First-principles data

We ran r2SCAN meta-GGA on N1 O1 Sc2 in P4/mmm, #123 and found that its volumetric mass density is 4.48 g cm⁻³, its atomization energy per atom is 6.65 eV atom⁻¹ and its N(EF) is 0.254 per eV per atom.
When CdCl2-type cadmium bromide in R3̄m, #166 is calculated with r2SCAN+rVV10, the volumetric mass density is 5.24 g cm⁻³ and the atomization energy per atom is 2.48 eV atom⁻¹. Measurements on it find a density of 5.19 g/cm³ (298 K) and a cohesive energy of 2.25 eV per atom (heats of formation).
We ran r2SCAN meta-GGA on the Mg-Hg compound Mg₂Hg in P6₂22, #180 and found that its volumetric mass density is 6.56 g cm⁻³, its energy relative to competing phases is 82 meV/atom, its atomization energy per atom is 1.44 eV atom⁻¹ and its N(EF) is 0.39 per eV per atom.
When Ge1 In1 Te2 in P4/mmm, #123 is calculated with r2SCAN meta-GGA, the volumetric mass density is 6.45 g cm⁻³, the energy relative to competing phases is 138 meV/atom, the atomization energy per atom is 2.87 eV atom⁻¹ and the N(EF) is 0.45 per eV per atom.
We ran r2SCAN+rVV10 on TiReO4 in P2/c and found that its volumetric mass density is 7.95 g cm⁻³, its energy relative to competing phases is 96 meV/atom and its atomization energy per atom is 6.49 eV atom⁻¹.
We ran r2SCAN meta-GGA on CoNi2 in Pnma and found that its volumetric mass density is 9.24 g cm⁻³, its energy relative to competing phases is 10 meV/atom, its atomization energy per atom is 4.66 eV atom⁻¹ and its N(EF) is 0.65 per eV per atom.
When the La-Zn-Al compound LaZn₁₀Al in I4₁/amd, #141 is calculated with r2SCAN meta-GGA, the volumetric mass density is 7.16 g cm⁻³, the energy relative to competing phases is 7 meV/atom, the atomization energy per atom is 2.11 eV atom⁻¹ and the N(EF) is 0.31 per eV per atom.
We ran r2SCAN meta-GGA on Mo2Tc2C in R-3m and found that its volumetric mass density is 10.09 g cm⁻³, its atomization energy per atom is 6.23 eV atom⁻¹ and its N(EF) is 0.828 per eV per atom.
When magnesium telluride (MgTe) in Fm3̄m, #225 is calculated with r2SCAN meta-GGA, the volumetric mass density is 4.79 g cm⁻³, the energy relative to competing phases is 72 meV/atom and the atomization energy per atom is 2.98 eV atom⁻¹. Experimentally, MgTe (phase not stated) has a cohesive energy of 571 kJ/mol (heats of formation). Experimentally, MgTe (wurtzite, P63mc) has a density of 3.85 g/cm³.
When gadolinium niobium oxide (GdNbO₃) in P2₁, #4 is calculated with r2SCAN meta-GGA, the volumetric mass density is 7.62 g cm⁻³ and the atomization energy per atom is 7.05 eV atom⁻¹.
When strontium magnesium tin oxide (Sr₂MgSnO₆) in Fm3̄m, #225 is calculated with r2SCAN meta-GGA, the volumetric mass density is 5.22 g cm⁻³, the energy relative to competing phases is 197 meV/atom, the atomization energy per atom is 4.83 eV atom⁻¹ and the N(EF) is 0.44 per eV per atom.
We ran DFT (PBEsol) on AcCrO3 in Pm-3m and found that its volumetric mass density is 9.20 g cm⁻³ and its energy relative to competing phases is -156 meV/atom.
We ran r2SCAN meta-GGA on Al1 P1 S3 Zn3 in Amm2, #38 and found that its volumetric mass density is 3.68 g cm⁻³, its energy relative to competing phases is 4 meV/atom and its atomization energy per atom is 3.44 eV atom⁻¹.
When strontium scandium selenide (SrSc₂Se₄) in P2/m, #10 is calculated with r2SCAN+rVV10, the volumetric mass density is 4.36 g cm⁻³, the energy relative to competing phases is 44 meV/atom and the atomization energy per atom is 5.09 eV atom⁻¹.
We ran r2SCAN meta-GGA on As6 Bi3 Cs1 Ge2 O24 in P3̄, #147 and found that its volumetric mass density is 6.28 g cm⁻³, its energy relative to competing phases is 6 meV/atom and its atomization energy per atom is 4.29 eV atom⁻¹.
When NaVMoO6 in P1 is calculated with r2SCAN+rVV10, the volumetric mass density is 4.09 g cm⁻³ and the atomization energy per atom is 5.53 eV atom⁻¹.
When scandium hafnium oxide (Sc₂HfO₅) in C2/c, #15 is calculated with r2SCAN meta-GGA, the volumetric mass density is 5.87 g cm⁻³, the energy relative to competing phases is 51 meV/atom and the atomization energy per atom is 7.37 eV atom⁻¹.
When orthorhombic CuGeO3 in Pmma is calculated with r2SCAN+U, the volumetric mass density is 5.07 g cm⁻³ and the energy relative to competing phases is 19 meV/atom. In the lab, it shows a density of 5.11 g/cm³.
When zirconium aluminum carbide (Zr₇Al₄C₁₀) in P3̄m1, #164 is calculated with r2SCAN meta-GGA, the volumetric mass density is 5.47 g cm⁻³, the energy relative to competing phases is 25 meV/atom, the atomization energy per atom is 6.95 eV atom⁻¹ and the N(EF) is 0.12 per eV per atom.
We ran r2SCAN meta-GGA on aluminum tin fluoride (AlSnF₅) in P2/c, #13 and found that its volumetric mass density is 4.02 g cm⁻³, its energy relative to competing phases is 24 meV/atom and its atomization energy per atom is 4.83 eV atom⁻¹.
When NaReO4 in I41/a is calculated with r2SCAN+rVV10, the volumetric mass density is 5.68 g cm⁻³, the energy relative to competing phases is -191 meV/atom and the atomization energy per atom is 5.42 eV atom⁻¹. As measured, it has a density of 5.39 g/cm³ (298 K).
When the In-Al-Bi compound InAl₃Bi₄ in I4̄2m, #121 is calculated with r2SCAN meta-GGA, the volumetric mass density is 6.36 g cm⁻³, the energy relative to competing phases is 4 meV/atom, the atomization energy per atom is 2.81 eV atom⁻¹ and the N(EF) is 0.00 per eV per atom.
We ran r2SCAN meta-GGA on rubidium sodium magnesium chloride (RbNaMgCl₄) in Pmc2₁, #26 and found that its volumetric mass density is 2.63 g cm⁻³, its energy relative to competing phases is 26 meV/atom and its atomization energy per atom is 3.42 eV atom⁻¹.
When the Mg-Ag-Cd compound MgAg₄Cd₃ in Im3̄m, #229 is calculated with r2SCAN meta-GGA, the volumetric mass density is 8.85 g cm⁻³, the energy relative to competing phases is 11 meV/atom and the N(EF) is 0.23 per eV per atom.
When ScInS2 in R-3m is calculated with r2SCAN meta-GGA, the volumetric mass density is 4.10 g cm⁻³, the energy relative to competing phases is 49 meV/atom and the atomization energy per atom is 4.58 eV atom⁻¹.
We ran DFT (PBEsol) on Sr3Nb4O8Te in C2/m and found that its volumetric mass density is 6.02 g cm⁻³ and its energy relative to competing phases is 30 meV/atom.
We ran r2SCAN+rVV10 on mercury molybdenum selenide (Hg₃Mo₈Se₁₆) in R3m, #160 and found that its volumetric mass density is 7.26 g cm⁻³, its energy relative to competing phases is 22 meV/atom and its atomization energy per atom is 4.11 eV atom⁻¹.
We ran r2SCAN+rVV10 on Br1 Dy1 I3 In1 in P1̄, #2 and found that its volumetric mass density is 5.12 g cm⁻³ and its energy relative to competing phases is 56 meV/atom.
When BiScCl6 in R3 is calculated with r2SCAN meta-GGA, the volumetric mass density is 3.20 g cm⁻³, the energy relative to competing phases is 0 meV/atom and the atomization energy per atom is 3.56 eV atom⁻¹.
We ran r2SCAN meta-GGA on TiPt6Sn in Fm-3m and found that its volumetric mass density is 17.68 g cm⁻³, its energy relative to competing phases is 53 meV/atom, its atomization energy per atom is 5.84 eV atom⁻¹ and its N(EF) is 0.23 per eV per atom.
We ran r2SCAN+rVV10 on AgTaI6 in R-3 and found that its volumetric mass density is 6.20 g cm⁻³, its energy relative to competing phases is 26 meV/atom and its atomization energy per atom is 2.97 eV atom⁻¹.
We ran r2SCAN meta-GGA on Ba2La2Nd2Mg3HfTa2O18 in P-1 and found that its volumetric mass density is 7.41 g cm⁻³ and its energy relative to competing phases is 13 meV/atom.